A Ga atom (bonded to 4 O and 1 H; to 5 O without the defect; 1.83 Å from the defect) at an O vacancy holding one H (charge +1; as H on metal; the missing O was bonded to 1 In, 1 Ga and 1 Zn; nearest metals Zn at 1.9 Å, Ga at 2.0 Å, In at 2.2 Å, Ga at 2.6 Å and Ga at 2.9 Å) in InGaZnO$_4$ in the amorphous phase was studied in r2SCAN (remark: such values missed their lab check; a learned potential made the glass), where its quadrupole coupling C_Q of ⁷¹Ga equals -12.7 MHz and its field-gradient asymmetry η equals 0.69.